{"formula": "Cl diffusion along the Σ17 (410)[001] symmetric tilt grain boundary in fcc Cu", "xc": "DFT (PBEsol)", "remark": "the same calculation in r2SCAN missed its lab check", "E(substitutional Cl) − E(most stable Cl state there) [eV]": 0.22, "energy of the Cl_Cu–v_Cu pair above the most favourable Cl configuration there [eV]": 0.00, "energy difference between the Cl interstitial or interstitialcy and the most stable state of Cl there [eV]": 0.40}
{"formula": "a-In–Ga–Zn–O with cation ratio In:Ga:Zn = 1:3:6", "case": "O atom (bonded to 1 In and 2 Ga; 3.26 Å from the defect) at an O vacancy with one H 2.9 Å away (charge -1; as H on metal; the missing O was bonded to 1 Ga and 3 Zn; the metals nearest to the vacant site are Zn at 1.7 Å, Ga at 1.7 Å, Zn at 1.7 Å, Zn at 2.6 Å and Zn at 2.9 Å)", "xc": "LAK on r²SCAN geometries", "remark": "such values missed their lab check; a learned potential made the glass; metals trap two of the electrons, and in HSE06 such forms are almost never as stable as charge +1", "C_Q (e²qQ/h) of ¹⁷O [MHz]": 4.67}
{"formula": "AlN(10-10), with one NH2 on each top Al and one H on each top N", "case": "band of the rock of CH3 bonded to N (mixed with the antisymmetric N-C stretch of CH3 bonded to N; the 3rd highest in wavenumber of 3 such; 6 modes per cell) at the reacting site after the step N-H* + Hf(NMe2)4 → N-Hf(NMe2)3* + HNMe2, 0.9 nm² cell", "xc": "rev-vdW-DF2", "remark": "not checked against measurements; the product may have lower forms", "integrated IR absorption intensity per cell, polarised along the surface normal [km/mol]": 1.5}
{"formula": "cubic niobium metal", "sg": "#229", "case": "substitutional Ca dopant (CaNb)", "xc": "RPBE on r²SCAN geometries", "remark": "not checked against measurements", "dissolution energy of Ca, referenced to bulk Ca [eV]": 2.62}
{"formula": "diamond cubic silicon", "sg": "#227", "case": "Ti interstitial (Ti_i), charge 0, spin 1, about C3v symmetry, nucleus: Si with 4 Si at 2.35 to 2.36 Å, 4.52 Å from the atom with the most spin, mean of 3 alike", "xc": "r²SCAN on HSE06 geometries", "remark": "the ground state is unsure", "atomic spin population (Voronoi partitioning) [electrons]": 0.003}
{"formula": "an SnS-type monolayer of PbTe", "case": "in a form with no polar shift, on the polar form's lattice", "xc": "r²SCAN+rVV10", "remark": "not checked against measurements; it has no polar well", "total-energy difference E − E(polar) [meV per 4-atom cell]": 0.02}
{"formula": "(11-21) twin boundary in WC-type TaN with interstitial O", "case": "one impurity atom per 0.66 nm²", "xc": "DFT (PBEsol)", "remark": "not checked against measurements", "energy of the solute at its most stable segregation site minus that at an interstitial site in bulk TaN [eV]": -1.36}
{"formula": "amorphous In-Ga-Zn oxide (In:Ga:Zn = 1:3:2)", "case": "Ga atom (neighbours O at 1.88, 1.90, 1.98, 1.99 and 2.08 Å; nearest metal Ga at 2.95 Å; 2.54 Å from the defect) at interstitial H (charge +1; as a hydroxyl; nearest metals Ga at 2.5 Å, Ga at 2.5 Å, Ga at 3.3 Å, Zn at 3.4 Å and Ga at 3.5 Å)", "xc": "r2SCAN meta-GGA", "remark": "such values missed their lab check; a learned potential made the glass", "C_Q (e²qQ/h) of ⁷¹Ga [MHz]": -13.1, "electric field gradient asymmetry parameter": 0.62}